First-principles data

At the PET-OMat-S (machine-learned potential) level, Pd<sub>10</sub>Sn<sub>2</sub>Te<sub>3</sub>Se (space group Amm2, No. 38) (remark: doubtful: it includes the strain energy of another functional's geometry) shows an energy of mixing from Pd5SnTe2 and Pd5SnSe2 in the I4/mmm structure of -2.244 meV/atom.